{"compound": "InGa3Al2P6", "space_group": "P3m1", "method": "DFT-PBEsol", "average electron effective mass [m0]": 0.18}
{"compound": "B3NPAs", "space_group": "#156", "method": "DFT (LDA)", "remark": "doubtful", "average electron effective mass [m0]": 0.34}
{"compound": "KLaSn2O6", "space_group": "P4/mmm", "system": "-2% uniaxial strain along [001]", "method": "PBE+D3", "average electron effective mass [m0]": 0.20}
{"compound": "HgPb3STe3", "space_group": "Pmm2", "method": "DFT-PBEsol", "remark": "doubtful: the gap is so narrow that the bands may be inverted", "average electron effective mass [m0]": 0.15}
{"compound": "LuScSi2O7", "space_group": "C2", "system": "-0.8% biaxial strain in the (010) plane", "method": "DFT-PBE", "average electron effective mass [m0]": 2.42}
{"compound": "VTa3O10", "space_group": "#6", "system": "+1.2% (001) biaxial strain", "method": "vdW-DF-cx", "remark": "doubtful", "average electron effective mass [m0]": 2.72}
{"compound": "K2BaS2", "space_group": "#164", "method": "DFT-PBE", "average electron effective mass [m0]": 0.33}
{"compound": "SnCdO3", "space_group": "#12", "system": "-2.4% (100) biaxial strain", "method": "DFT (LDA)", "average electron effective mass [m0]": 0.17}
{"compound": "WO2Cl2", "space_group": "Pmc21", "method": "rev-vdW-DF2", "remark": "doubtful", "average electron effective mass [m0]": 0.65}
{"compound": "AlB3As4", "space_group": "#215", "system": "-1.5% (001) biaxial strain", "method": "RPBE+D3", "average electron effective mass [m0]": 0.25}
{"compound": "Ca5As3H", "space_group": "#193", "system": "-1% (0001) biaxial strain", "method": "DFT-PBEsol", "average electron effective mass [m0]": 0.83}
{"compound": "AgNaBr2", "space_group": "#156", "method": "TPSS", "average electron effective mass [m0]": 0.29}
{"compound": "HfZrTi2S8", "space_group": "Pm", "system": "-1.2% biaxial strain in the (001) plane", "method": "DFT-PBEsol", "remark": "doubtful", "average electron effective mass [m0]": 0.39}
{"compound": "high quartz (SiO2)", "method": "mBJ", "average electron effective mass [m0]": 0.58, "experimental value": "SiO2 (amorphous): electron mass = 0.5 m_e (film, tunnelling effective mass, thermally grown thin oxide, Fowler-Nordheim tunnelling)"}
{"compound": "ZnCd4MgS6", "space_group": "#156", "system": "(10-10)-plane biaxial strain: +2.4%, cell clamped out of plane", "method": "DFT-PBEsol", "average electron effective mass [m0]": 0.14}
{"compound": "AlScInLaO6", "space_group": "#82", "method": "DFT-PBE", "average electron effective mass [m0]": 0.49}
{"compound": "TaBiO4", "space_group": "#65", "method": "TPSS", "average electron effective mass [m0]": 0.64}
{"compound": "ScYO3", "space_group": "#194", "system": "uniaxial [1-100] strain of +0.8%", "method": "GLLB-SC", "average electron effective mass [m0]": 1.01}
{"compound": "Cd3Zn2Mg3Te8", "space_group": "#6", "method": "DFT-PBEsol", "average electron effective mass [m0]": 0.10}
{"compound": "AlIn3Sc2N6", "space_group": "#6", "system": "uniaxial [100] strain of +1%", "method": "DFT-r2SCAN", "average electron effective mass [m0]": 0.37}
{"compound": "ZrGe2O6", "space_group": "#21", "method": "DFT (LDA)", "average electron effective mass [m0]": 0.75}
{"compound": "Zn3CdMgS5", "space_group": "#160", "method": "DFT-r2SCAN", "average electron effective mass [m0]": 0.20}
{"compound": "NaAgClBr", "space_group": "#156", "method": "DFT-PBEsol", "average electron effective mass [m0]": 0.34}
{"compound": "monoclinic SnK2Cl6", "method": "DFT (LDA)", "average electron effective mass [m0]": 0.70}